DFT results

Formula  Case  Method  Remark  Result
clean (110) surface of molybdenum  MoCl5 adsorbed on a full inhibitor layer of butanoic acid (bound by nPrCOOH → C4H7O* + O* + ½ H2; 3.9 per nm²), 1.54 nm² supercell, gas pressure 10 Pa  transition-state theory on r²SCAN+rVV10  not checked against measurements; the adsorbed precursor is ionized, so this holds only at about one per cell; with estimated vibrations  lg θ$_{eq}$ for molecular adsorption at 400 °C, with no reactions considered -4.1
clean (110) surface of tungsten  Mo(CO)6 adsorbed on a full inhibitor layer of bis(dimethylamino)dimethylsilane (bound by SiMe2(NMe2)2 → SiC4H12N* + C2H6N*; 1.3 per nm²), less one molecule per cell,, 1.48 nm² supercell, gas pressure 10 Pa  transition-state theory on optB88-vdW//r²SCAN+rVV10  not checked against measurements; the adsorbed molecule has taken so much charge that it has all but reacted; with estimated vibrations  lg θ$_{eq}$ for molecular adsorption at 250 °C, with no reactions considered 0.0
methylated amorphous SiO2 (a model of SiOCH), with 2.8 Si-CH3 and 1.4 OH per nm²  bis(ethylcyclopentadienyl)ruthenium adsorbed, 1.45 nm² cell, gas at 10 Pa  transition-state theory on HSE06-D3(BJ)//r²SCAN+rVV10  not checked against measurements; one patch of a glass that a learned potential made; the slab may have a lower form  lg θ$_{eq}$ for molecular adsorption at 250 °C, with no reactions considered -4.8
bare TiN(100) surface  MoO2Cl2 adsorbed on a full inhibitor layer of acetylacetone (enol) (bound by Hacac → C5H7O2* + ½ H2; 3.4 per nm²), less one molecule per cell,, 1.78 nm² supercell, gas pressure 10 Pa  transition-state theory on rev-vdW-DF2//r²SCAN+rVV10  not checked against measurements; it binds more strongly between the inhibitors; the adsorbed precursor is ionized, so this holds only at about one per cell; with estimated vibrations  lg θ$_{eq}$ for molecular adsorption at 400 °C, with no reactions considered -6.9
a-Si$_3$N$_4$ surface bearing 4.3 NH$_2$ groups and 4.3 NH groups per nm²  tricarbonyl(trimethylenemethane)ruthenium adsorbed on a full inhibitor layer of HCOOH (bound by HCOOH + NH2* → CHO2* + NH3; 4.3 per nm²), 1.16 nm² supercell, gas pressure 10 Pa  transition-state theory on ωB97M-V//r²SCAN+rVV10  not checked against measurements; one patch of a glass that a learned potential made; the slab has a lower form; with estimated vibrations  lg θ$_{eq}$ for molecular adsorption at 250 °C, with no reactions considered -8.0
clean (0001) surface of ruthenium  HfCl4 adsorbed on a full inhibitor layer of diethyl sulfide (bound by Et2S → C2H5S* + C2H5*; 2.5 per nm²), 1.57 nm² supercell, gas pressure 10 Pa  transition-state theory on optB88-vdW//r²SCAN+rVV10  not checked against measurements; the inhibitors move aside, over an unknown barrier; with estimated vibrations  lg θ$_{eq}$ for molecular adsorption at 250 °C, with no reactions considered 0.0
amorphous Al$_2$O$_3$ surface bearing 7.2 OH groups per nm²  bis(ethylbenzene)molybdenum adsorbed on a full inhibitor layer of acetylacetone (enol) (bound by Hacac + OH* → C5H7O2* + H2O; 3.6 per nm²), less one molecule per cell,, 1.11 nm² supercell, gas pressure 10 Pa  transition-state theory on optB88-vdW//r²SCAN+rVV10  not checked against measurements; crowded by its periodic images; one patch of a glass that a learned potential made; the slab has a lower form; with estimated vibrations  lg θ$_{eq}$ for molecular adsorption at 250 °C, with no reactions considered -5.8
amorphous HfO$_2$ surface bearing 6.7 OH groups per nm²  tetrakis(ethylmethylamido)hafnium adsorbed on a full inhibitor layer of trimethoxy(propyl)silane (bound by Si(nPr)(OMe)3 + H* → SiC5H13O2* + CH4O; 2.5 per nm²), less one molecule per cell,, 1.19 nm² supercell, gas pressure 10 Pa  transition-state theory on optB88-vdW//r²SCAN+rVV10  not checked against measurements; crowded by its periodic images; one patch of a glass that a learned potential made; with estimated vibrations  lg θ$_{eq}$ for molecular adsorption at 250 °C, with no reactions considered -4.6